Simulation summary

We ran HSE06-D3//r²SCAN+rVV10 on Zr(NEtMe)4 adsorbed on amorphous Al2O3 with 7.2 OH per nm² (molecular adsorption, coverage 0.45 nm⁻²) (remark: not checked against measurements; one small patch, and a learned potential made the glass; the surface is metastable, as it has a lower form; at best metastable, as a reacted form is lower in r2SCAN+rVV10; a bond of the surface opens) and found that its ΔE_ads (negative means binding) is -1.88 eV.
When the Si-terminated MoSi2(10-11) slab (hexagonal bulk structure) with Si2H6 adsorbed is calculated with r²SCAN+rVV10//rev-vdW-DF2 (remark: the same calculation in rev-vdW-DF2 missed its lab check), the binding energy to the surface (negative if bound) is -0.36 eV and the formation energy referenced to gas-phase SiH4 and H2 is -0.24 eV.
We ran rev-vdW-DF2//r²SCAN+rVV10 on MeSH adsorbed on amorphous Si3N4 with 4.3 NH2 and 4.3 NH per nm² (molecular adsorption, coverage 0.86 nm⁻²) (remark: not checked against measurements; one small patch, and a learned potential made the glass; the surface is metastable, as it has a lower form) and found that its ΔE_ads (negative means binding) is -0.58 eV.
When acetic acid adsorbed on Si(100)-(2×1), with one NH2 and one H on each dimer, and every NH2 on the same side of the row (coverage 0.85 per nm², intact) is calculated with RPBE-D3//r²SCAN+rVV10 (remark: not checked against measurements; at best metastable, as a reacted form is lower in r2SCAN+rVV10), the ΔE_ads (negative means binding) is -0.66 eV.
When N2 adsorbate on a fluorinated m-HfO2(-111) slab, 18.3 F atoms/nm² (molecular adsorption, coverage 0.76 nm⁻²) is calculated with RPBE-D3//r²SCAN+rVV10 (remark: not checked against measurements; the surface is metastable, as it has a lower form), the ΔE_ads (negative means binding) is -0.05 eV.
We ran RPBE//rev-vdW-DF2 on the CH3CH2CH2CH3 adsorbate on the Al/Sc-terminated Al3Sc(111) facet (remark: the same calculation in rev-vdW-DF2 missed its lab check) and found that its binding energy to the surface (negative if bound) is 0.20 eV and its formation energy referenced to gas-phase CH4 and H2 is 2.59 eV.
When Ni(iPr-amd)2 adsorbed on Al/Ni-terminated NiAl(110) precovered with 7.3 CH3 per nm² (1.64 nm² cell, iPr-amd: N,N'-diisopropylacetamidinate) is calculated with RPBE//rev-vdW-DF2 (remark: the same calculation in rev-vdW-DF2 missed its lab check on clean surfaces), the binding energy to the surface (negative if bound) is 0.92 eV.
When AlMeCl2 adsorbed on bare Ge(100), with buckled dimers (p(2×2)) (coverage 0.78 per nm², intact) is calculated with RPBE-D3//r²SCAN+rVV10 (remark: the same calculation in r2SCAN+rVV10 missed its lab check; counts from the monomer, though the vapour can be largely dimers), the ΔE_ads (negative means binding) is -1.25 eV.
We ran RPA@PBEsol//r²SCAN+rVV10 on HfCl4 adsorbate on a clean bixbyite In2O3(111) slab (molecular adsorption, coverage 0.56 nm⁻²) (remark: not checked against measurements; partly dissociated, with a bond stretched by over 18%; at best metastable, as a reacted form is lower in r2SCAN+rVV10) and found that its ΔE_ads (negative means binding) is -2.58 eV.
When AlH2I adsorbed on Al-terminated γ-TiAl(110) is calculated with optB88-vdW//rev-vdW-DF2 (remark: the same calculation in rev-vdW-DF2 missed its lab check; a bond is so stretched that an adsorbate may be little more than its pieces), the binding energy to the surface (negative if bound) is -2.19 eV and the reaction energy of formation from solid aluminum, gaseous HI and gaseous H2 is -2.44 eV.
We ran ωB97M-V//r²SCAN+rVV10 on Zr(NMe2)4 adsorbed on α-cristobalite SiO2(101) with 4.9 Si-CH3 per nm² (molecular adsorption, coverage 0.61 nm⁻²) (remark: not checked against measurements) and found that its ΔE_ads (negative means binding) is -0.66 eV.
We ran r²SCAN+rVV10 on H(ads) on bare InAs(110), atomic adsorption (surface coverage 0.64 /nm²) (remark: this method missed its lab check) and found that its ΔE_ads (negative means binding) is -1.81 eV and its adsorption energy referenced to half a gas-phase H2 molecule is 0.53 eV.
We ran r²SCAN+rVV10 on Si2H6 at the OH-terminated 4H-SiC(0001) surface, one OH per topmost Si (molecular adsorption, coverage 1.02 nm⁻²) (remark: not checked against measurements; an idealized termination) and found that its ΔE_ads (negative means binding) is -0.29 eV.
When atomic Br on N-precovered Mo(110) (8.0 N/nm²) (slab cell with a surface area of 1.12 nm²) is calculated with RPBE//rev-vdW-DF2 (remark: the same calculation in rev-vdW-DF2 missed its lab check on clean surfaces), the binding energy to the surface (negative if bound) is -2.12 eV and the change in adsorbate binding energy from the clean surface (positive = weakened, negative = strengthened) is 1.33 eV.
When AlMe2(OiPr) adsorbed on bare TiN(100) (molecular adsorption, coverage 0.86 nm⁻²) is calculated with r²SCAN+rVV10 (remark: this method missed its lab check; counts from the monomer, though the vapour can be largely dimers), the ΔE_ads (negative means binding) is -2.89 eV.
We ran ωB97M-V//r²SCAN+rVV10 on HCl over chlorinated rutile TiO2(110) bearing Cl at 2.6 nm⁻² in terminal and 2.6 nm⁻² in bridging sites (molecular adsorption, coverage 0.87 nm⁻²) (remark: not checked against measurements; depends on the slab's thickness) and found that its ΔE_ads (negative means binding) is -0.56 eV.
When TaI3 adsorbate on TaSi2(10-12), Si-terminated is calculated with r²SCAN+rVV10//rev-vdW-DF2 (remark: the same calculation in rev-vdW-DF2 missed its lab check; the surface itself rearranges), the binding energy to the surface (negative if bound) is -5.22 eV and the reaction energy of formation from solid tantalum, gaseous HI and gaseous H2 is -5.14 eV.
We ran r²SCAN+rVV10 on GeH4 adsorbed on Si0.5Ge0.5(100)-(2×1), with one H on each dimer atom (coverage 0.82 per nm², intact) (remark: not checked against measurements; one random arrangement of the alloy) and found that its ΔE_ads (negative means binding) is -0.21 eV.
We ran RPBE//rev-vdW-DF2 on HCl* on Si-terminated TiSi2(021) (C49 phase, cell with a < c < b) (remark: the same calculation in rev-vdW-DF2 missed its lab check) and found that its binding energy to the surface (negative if bound) is -0.01 eV.
When PtCl2(CO)2 adsorbed on Si-terminated PtSi(011) (axes b < a < c) is calculated with RPBE//rev-vdW-DF2 (remark: the same calculation in rev-vdW-DF2 missed its lab check; a pose with a barely broken bond is lower; some starts fell apart, so it may be short-lived), the binding energy to the surface (negative if bound) is -0.18 eV and the formation energy relative to Pt(s), CH4(g), H2O(g), HCl(g) and H2(g) is 4.01 eV.
We ran rev-vdW-DF2//r²SCAN+rVV10 on SiH2(NHtBu)2 adsorbed on a free monolayer of MoS2 (molecular adsorption, coverage 0.72 nm⁻²) (remark: not checked against measurements) and found that its ΔE_ads (negative means binding) is -0.63 eV.
When BuSH adsorbed on hydroxylated monoclinic ZrO2(-111), with 4.5 bridging OH per nm² (coverage 0.75 per nm², intact) is calculated with r²SCAN+rVV10 (remark: not checked against measurements; at best metastable, as a reacted form is lower in r2SCAN+rVV10; a bond of the surface opens), the ΔE_ads (negative means binding) is -1.11 eV.
We ran RPBE//rev-vdW-DF2 on SiI3N(CH3)2 adsorbed on Si-terminated Mo3Si(110) (remark: the same calculation in rev-vdW-DF2 missed its lab check; an adsorbate has partly split) and found that its binding energy to the surface (negative if bound) is 0.38 eV and its E_form relative to CH4, NH3, SiH4, HI and H2 gases is 0.59 eV.
We ran rev-vdW-DF2 on I adatom on the Ru(0001) surface with an initial I areal density of 5.9 nm⁻² (slab cell with a surface area of 1.02 nm²) (remark: this method missed its lab check on clean surfaces) and found that its binding energy to the surface (negative if bound) is -2.63 eV and its change in adsorbate binding energy from the clean surface (positive = weakened, negative = strengthened) is 1.07 eV.